When CCHCHC(C)CCHO* → CCHCHC(C)C* + HCO* on Ru(0001) is calculated with harmonic transition-state theory on r²SCAN+rVV10//rev-vdW-DF2 (remark: the same calculation in rev-vdW-DF2 missed its lab check on barriers), the decadic logarithm of the forward rate coefficient in s⁻¹ at 200 °C is 4.9, the decadic logarithm of the forward rate coefficient in s⁻¹ at 300 °C is 6.3, the decadic logarithm of the forward rate coefficient in s⁻¹ at 400 °C is 7.2 and the common logarithm of the rate constant of the back reaction in s⁻¹ per site, at 300 °C and unit coverages is 6.5.
We ran harmonic transition-state theory on r²SCAN+rVV10//rev-vdW-DF2 on the CHCHCHCHC* + O* → CHCCHCHC* + OH* step on the (110) surface of W (remark: the same calculation in rev-vdW-DF2 missed its lab check on barriers) and found that its log10(kf/s⁻¹) at 200 °C, per site at unit coverages is -2.7, its log10(kf/s⁻¹) at 300 °C, per site at unit coverages is 0.1, its log10(kf/s⁻¹) at 400 °C, per site at unit coverages is 2.0 and its common logarithm of the rate constant of the back reaction in s⁻¹ per site, at 300 °C and unit coverages is 3.4.
We ran harmonic transition-state theory on r²SCAN+rVV10//rev-vdW-DF2 on the Al(CH3)2Cl* + TiBr4* → Al(CH3)2BrCl* + TiBr3* step on the (110) surface of Al3Ti with Al termination (remark: the same calculation in rev-vdW-DF2 missed its lab check on barriers; an adsorbate has partly split; may include the slab's own magnetism; the program warned about an electronic state; only an estimate, as no saddle converged) and found that its log10(kf/s⁻¹) at 200 °C, per site at unit coverages is 6.2, its log10(kf/s⁻¹) at 300 °C, per site at unit coverages is 7.5 and its log10(kf/s⁻¹) at 400 °C, per site at unit coverages is 8.4.
We ran harmonic transition-state theory on r²SCAN+rVV10//rev-vdW-DF2 on the reaction MoCl4* + Si* → MoCl3* + SiCl* on Si-terminated tetragonal MoSi2(112) (remark: the same calculation in rev-vdW-DF2 missed its lab check on barriers; the surface itself rearranges) and found that its log10(kf/s⁻¹) at 200 °C, per site at unit coverages is 1.7, its log10(kf/s⁻¹) at 300 °C, per site at unit coverages is 3.5, its log10(kf/s⁻¹) at 400 °C, per site at unit coverages is 4.8 and its common logarithm of the rate constant of the back reaction in s⁻¹ per site, at 300 °C and unit coverages is -10.3.
When dissociation of adsorbed CH2 into adsorbed CH and an adsorbed H atom on Ni-terminated δ-Ni2Si(100) (axes b < a < c) is calculated with harmonic transition-state theory on rev-vdW-DF2 (remark: this method missed its lab check on barriers), the decadic logarithm of the forward rate coefficient in s⁻¹ at 200 °C is 5.1, the decadic logarithm of the forward rate coefficient in s⁻¹ at 300 °C is 6.5, the decadic logarithm of the forward rate coefficient in s⁻¹ at 400 °C is 7.5 and the common logarithm of the rate constant of the back reaction in s⁻¹ per site, at 300 °C and unit coverages is 8.1.
We ran harmonic transition-state theory on optB88-vdW//rev-vdW-DF2 on the reaction Al(CH3)(Cp)* → Al(Cp)* + CH3* on Al/Sc-terminated Al3Sc(111) (remark: the same calculation in rev-vdW-DF2 missed its lab check on barriers) and found that its decadic logarithm of the forward rate coefficient in s⁻¹ at 200 °C is 4.8, its decadic logarithm of the forward rate coefficient in s⁻¹ at 300 °C is 6.2, its decadic logarithm of the forward rate coefficient in s⁻¹ at 400 °C is 7.1 and its common logarithm of the rate constant of the back reaction in s⁻¹ per site, at 300 °C and unit coverages is 6.7.
When the reaction MoO(Cp)* → Mo(Cp)* + O* on Mo(111) is calculated with harmonic transition-state theory on RPBE//rev-vdW-DF2, the decadic logarithm of the forward rate coefficient in s⁻¹ at 200 °C is 8.9, the decadic logarithm of the forward rate coefficient in s⁻¹ at 300 °C is 9.8, the decadic logarithm of the forward rate coefficient in s⁻¹ at 400 °C is 10.3 and the common logarithm of the rate constant of the back reaction in s⁻¹ per site, at 300 °C and unit coverages is 5.7.
When the reaction Ni(dmap)2* + H* → Ni(dmap)* + Hdmap* on Si-terminated NiSi2(111) (Hdmap: 1-dimethylamino-2-propanol, dmap: 1-dimethylamino-2-propoxide) is calculated with harmonic transition-state theory on r²SCAN+rVV10//rev-vdW-DF2 (remark: the same calculation in rev-vdW-DF2 missed its lab check on barriers; the path may rise further; only an estimate, as no saddle converged), the log10(kf/s⁻¹) at 200 °C, per site at unit coverages is -3.6, the log10(kf/s⁻¹) at 300 °C, per site at unit coverages is -0.8, the log10(kf/s⁻¹) at 400 °C, per site at unit coverages is 1.2 and the common logarithm of the rate constant of the back reaction in s⁻¹ per site, at 300 °C and unit coverages is -20.9.
We ran harmonic transition-state theory on rev-vdW-DF2 on the elementary step CH3N(CH)CH2* → CH3N(CH)CH* + H* at the Al/Ir-terminated (110) surface of IrAl (remark: this method missed its lab check on barriers) and found that its decadic logarithm of the forward rate coefficient in s⁻¹ at 200 °C is 4.5, its decadic logarithm of the forward rate coefficient in s⁻¹ at 300 °C is 5.9, its decadic logarithm of the forward rate coefficient in s⁻¹ at 400 °C is 6.9 and its common logarithm of the rate constant of the back reaction in s⁻¹ per site, at 300 °C and unit coverages is 2.0.
We ran harmonic transition-state theory on RPBE//rev-vdW-DF2 on the Al(CH3)2Cl2* + RuCl3* → Ru(CH3)Cl3* + Al(CH3)Cl2* step on the (100) surface of RuAl with Al termination (remark: a bond is so stretched that an adsorbate may be little more than its pieces; the barrier may be far too high, as the path may not begin at the reactant's lowest pose; only an estimate, as no saddle converged) and found that its log10(kf/s⁻¹) at 200 °C, per site at unit coverages is 0.4, its log10(kf/s⁻¹) at 300 °C, per site at unit coverages is 2.5 and its log10(kf/s⁻¹) at 400 °C, per site at unit coverages is 3.9.
When the C2H4* + O* → CH2CH* + OH* step on the (111) surface of Rh is calculated with harmonic transition-state theory on rev-vdW-DF2 (remark: this method missed its lab check on barriers), the log10(kf/s⁻¹) at 200 °C, per site at unit coverages is -0.2, the log10(kf/s⁻¹) at 300 °C, per site at unit coverages is 2.0, the log10(kf/s⁻¹) at 400 °C, per site at unit coverages is 3.6 and the common logarithm of the rate constant of the back reaction in s⁻¹ per site, at 300 °C and unit coverages is 3.6.
We ran harmonic transition-state theory on r²SCAN+rVV10//rev-vdW-DF2 on the reaction CN* → C* + N* on Si-terminated Mo3Si(110) (remark: the same calculation in rev-vdW-DF2 missed its lab check on barriers; the barrier may be too low, as DFT didn't follow the whole path) and found that its decadic logarithm of the forward rate coefficient in s⁻¹ at 200 °C is 0.0, its decadic logarithm of the forward rate coefficient in s⁻¹ at 300 °C is 2.2, its decadic logarithm of the forward rate coefficient in s⁻¹ at 400 °C is 3.8 and its common logarithm of the rate constant of the back reaction in s⁻¹ per site, at 300 °C and unit coverages is 6.3.